r²SCAN+U predicts that monoclinic RbWO(P2O7) (space group P2_1/c) has a magnitude of ms(W) with SOC of 0.34 μB and a net spin magnetic moment including spin–orbit interaction of 0.98 μB per formula unit.
r2SCAN gives Y5Mg4Cu (space group P4/mmm) a theoretical band gap of 0.00 eV.